{"formula": "Co2Pt3Zn", "sg": "P4/mmm, tetragonal", "xc": "r²SCAN", "average interband ε₂ between 800 and 2500 nm": 34}
{"formula": "Rh4Zn3Si", "sg": "R-3m, rhombohedral", "xc": "r²SCAN", "average interband ε₂ between 800 and 2500 nm": 17}
{"formula": "La2YInO", "sg": "P4/mmm, tetragonal", "xc": "r2SCAN+rVV10", "average interband ε₂ between 800 and 2500 nm": 26}
{"formula": "La6Ge2AsS3", "sg": "C2/m, monoclinic", "xc": "r2SCAN+rVV10", "average interband ε₂ between 800 and 2500 nm": 7.6}
{"formula": "Ti2Pt8Ge", "sg": "Immm, orthorhombic", "xc": "r²SCAN", "average interband ε₂ between 800 and 2500 nm": 37}
{"formula": "Ra2NiSb2", "sg": "C2/m, monoclinic", "xc": "r2SCAN+rVV10", "average interband ε₂ between 800 and 2500 nm": 10}
{"formula": "ScOsGe", "sg": "P-62m, hexagonal", "xc": "r²SCAN", "average interband ε₂ between 800 and 2500 nm": 10}
{"formula": "Zr5RuSb3", "sg": "P63/mcm", "xc": "r²SCAN", "average interband ε₂ between 800 and 2500 nm": 37}
{"formula": "Zr2RhAu3", "sg": "P4mm, tetragonal", "xc": "r²SCAN", "average interband ε₂ between 800 and 2500 nm": 17}
{"formula": "Lu8Te", "sg": "P-62m, hexagonal", "xc": "r²SCAN", "average interband ε₂ between 800 and 2500 nm": 19}
{"formula": "La2YCoBi", "sg": "P4/mmm", "xc": "r2SCAN+rVV10", "average interband ε₂ between 800 and 2500 nm": 23}
{"formula": "Pr2Pd2Pb", "sg": "P4/mbm, tetragonal", "xc": "r²SCAN", "average interband ε₂ between 800 and 2500 nm": 34}
{"formula": "NbPd5Zn4", "sg": "P4/mmm, tetragonal", "xc": "r²SCAN", "average interband ε₂ between 800 and 2500 nm": 42}
{"formula": "MgAg2Au3", "sg": "Cmmm, orthorhombic", "xc": "r²SCAN", "average interband ε₂ between 800 and 2500 nm": 25}
{"formula": "Mg2TiGa", "sg": "P4/mmm, tetragonal", "xc": "r²SCAN", "average interband ε₂ between 800 and 2500 nm": 26}
{"formula": "LaPtGe3", "sg": "I4mm, tetragonal", "xc": "r²SCAN", "average interband ε₂ between 800 and 2500 nm": 24}
{"formula": "BaAgAuBi2", "sg": "P2_1/m, monoclinic", "xc": "r2SCAN+rVV10", "average interband ε₂ between 800 and 2500 nm": 22}
{"formula": "SrCo4Al8", "sg": "I4/mmm, tetragonal", "xc": "r²SCAN", "average interband ε₂ between 800 and 2500 nm": 37}
{"formula": "Sc4NiRh2Au", "sg": "R-3m, rhombohedral", "xc": "r²SCAN", "average interband ε₂ between 800 and 2500 nm": 15}
{"formula": "Ta5AlP2", "sg": "I4/mcm", "xc": "r²SCAN", "average interband ε₂ between 800 and 2500 nm": 38}
{"formula": "Y2MgGa", "sg": "P4/mmm", "xc": "r²SCAN", "average interband ε₂ between 800 and 2500 nm": 32}
{"formula": "Mn3Ni", "sg": "P4/mmm, tetragonal", "xc": "r²SCAN", "average interband ε₂ between 800 and 2500 nm": 23}
{"formula": "CaAu6Zn4", "sg": "P-6m2", "xc": "r²SCAN", "average interband ε₂ between 800 and 2500 nm": 54}
{"formula": "NbMoC", "sg": "Fdd2", "xc": "r²SCAN", "average interband ε₂ between 800 and 2500 nm": 38}
{"formula": "Ir2ZrSn", "sg": "P6_3/mmc, hexagonal", "xc": "r²SCAN", "average interband ε₂ between 800 and 2500 nm": 25}
{"formula": "Ba2Pd5Sb4", "sg": "Fmmm, orthorhombic", "xc": "r2SCAN+rVV10", "average interband ε₂ between 800 and 2500 nm": 30}
{"formula": "Y3Ag4Sn2Si2", "sg": "Immm, orthorhombic", "xc": "r²SCAN", "average interband ε₂ between 800 and 2500 nm": 21}
{"formula": "Zr2NbAl", "sg": "P4/mmm", "xc": "r²SCAN", "average interband ε₂ between 800 and 2500 nm": 31}
{"formula": "TiRuC", "sg": "P-62m, hexagonal", "xc": "r²SCAN", "average interband ε₂ between 800 and 2500 nm": 21}
{"formula": "Rh4Sn3P", "sg": "Pm, monoclinic", "xc": "r²SCAN", "average interband ε₂ between 800 and 2500 nm": 20}
{"formula": "YPd2Pt", "sg": "P4/mmm, tetragonal", "xc": "r²SCAN", "average interband ε₂ between 800 and 2500 nm": 7.2}
{"formula": "Lu5Ir3", "sg": "P6_3/mcm, hexagonal", "xc": "r²SCAN", "average interband ε₂ between 800 and 2500 nm": 39}